r2SCAN with the RPA's correction run on half-Heusler ZrPdSn, neutral Zr monovacancy (V_{Zr}) finished: RPA-corrected zirconium vacancy formation energy = 5.10 eV